Simulation summary

When an O DB with two Hf back bonds near the amorphous HfO₂/monolayer WS₂ interface (d_int = 1.2 Å (in a-HfO₂, from interface #2)) is calculated with HISS (remark: one site in one model; a metastable level in HSE06; the defect moves or rebonds away from this site; the same calculation in HSE06 missed its lab check), the energy separation from the monolayer WS₂ VBM up to the (+1/0) transition level is 0.58 eV.